hydrogenated a-SiCN containing 39 atom % H (Si36N22C28H54 supercell), reaction Si-N + HBr → Si-Br + H-N of one molecule with one Si-N bond, at one 1.76 Å bond picked as typical, with the attacked Si bonded to 1 H, 1 N and 2 C, and the leaving N to 3 Si at angles of 106° and 117° to the bond, before the molecule comes by r²SCAN+rVV10 (remark: the glass is a bond-switching model) -> partial charge of the attacked silicon from Bader analysis 2.83 e, net Bader charge on the departing N -2.31 e
organosilicate glass (SiCOH) with two methyl groups to three Si (modelled as Si27C18O45H54), reaction Si-O + HBr → Si-Br + H-O of one molecule with one Si-O bond, at one 1.65 Å bond picked for a low transition state, with the attacked Si bonded to 3 O and 1 C, and the leaving O to 2 Si at an angle of 127° to the bond, with the molecule beside it, before it reacts by r²SCAN+rVV10 (remark: the glass is a bond-switching model) -> partial charge of the attacked silicon from Bader analysis 3.14 e, net Bader charge on the departing O -1.62 e, Bader effective charge of the Br atom originating from the molecule -0.26 e, Bader charge q(H) of the transferred atom 0.26 e